{"formula": "amorphous indium gallium oxide with an atomic In:Ga ratio of 1:1", "case": "Ga atom (bonded to 5 O; 2.64 Å from the defect) at an O vacancy (charge 0; the missing O was bonded to 2 In and 2 Ga; nearest metals Ga at 1.3 Å, In at 1.9 Å, In at 2.2 Å, Ga at 2.6 Å and Ga at 3.6 Å)", "xc": "r2SCAN meta-GGA", "remark": "such values missed their lab check; a learned potential made the glass", "C_Q (e²qQ/h) of ⁷¹Ga [MHz]": 22.5, "asymmetry parameter of the nuclear quadrupole interaction": 0.63}
{"formula": "amorphous gallium zinc oxide with an atomic Ga:Zn ratio of 1:5", "case": "O atom (bonded to 4 Zn at 1.95 to 2.02 Å) (the lower in coupling of 2 such), defect-free, quenched sample 3", "xc": "LAK on r2SCAN geometries", "remark": "such values missed their lab check; a learned potential made the glass", "¹⁷O quadrupolar coupling constant C_Q [MHz]": 2.09}
{"formula": "β-Ga2O3 (010), clean surface", "case": "reaction Ga* + Hacac(g) → Ga(acac)* + H* (on O) at a top Ga atom (originally bonded to 3 O), 1.37 nm² cell", "xc": "RPBE//r2SCAN+rVV10", "remark": "not checked against measurements; the surface is metastable, as it has a lower form", "reaction energy ΔE for taking up the ligand [eV]": -2.25}
{"formula": "bare α-Al2O3(1-102)", "case": "ordered monolayer of the sulfonic acid C10H5F17O3S (R-SO3H → RSO3* + H*, R = 1H,1H,2H,2H-perfluorodecyl, H* on a surface anion), 2.74 molecules per nm², 2 per cell", "xc": "rev-vdW-DF2", "number of gauche defects in the tails [per cell]": 1, "average number of bonds anchoring the adsorbate to the surface [per molecule]": 2, "mean bonding distance between oxygen in the molecule and aluminum in the surface [angstrom]": 1.92}
{"formula": "HfO2", "sg": "Pca21, orthorhombic", "case": "Ta_Hf–Y_Hf, charge +1, spin 1/2, about C1 symmetry, nucleus: Y with 8 O at 2.18 to 3.04 Å, part of the defect, 2.37 Å from the atom with the most spin", "xc": "HSE06 hybrid DFT", "remark": "the electron may be partly the host's own; the isotropic part lacks core polarization", "smallest-magnitude principal value of the ⁸⁹Y hyperfine tensor [MHz]": 0.59, "intermediate-magnitude principal value of the ⁸⁹Y hyperfine tensor [MHz]": 2.06, "⁸⁹Y hyperfine A-tensor eigenvalue of largest magnitude [MHz]": 2.18}
{"formula": "intermediate complex in the ligand exchange BBr3 + BCl3 → BBr2Cl + BBrCl2 in the gas phase", "case": "singlet, with both the old and the new bonds", "xc": "PBE0-D3(BJ)//ωB97X-D3(BJ)", "remark": "not checked against measurements", "H − H(separated reactants) at 298 K [kJ/mol]": 48.0}
{"formula": "gaseous C2HF5", "case": "name: pentafluoroethane", "xc": "binary-encounter-Bethe (BEB) theory on G0W0 levels//ωB97X-D3(BJ)", "remark": "not checked against measurements", "total EI cross section (15 eV) [Å²]": 0.0399, "total EI cross section (20 eV) [Å²]": 0.853, "total EI cross section (30 eV) [Å²]": 3.51, "total EI cross section (50 eV) [Å²]": 6.74, "total EI cross section (70 eV) [Å²]": 8.20, "total EI cross section (100 eV) [Å²]": 8.95}
{"formula": "NbN", "sg": "P-6m2, hexagonal", "case": "Ge_N center", "xc": "RPBE on r2SCAN geometries", "remark": "not checked against measurements", "solution energy of Ge relative to bulk Ge and N2 [eV]": 5.74}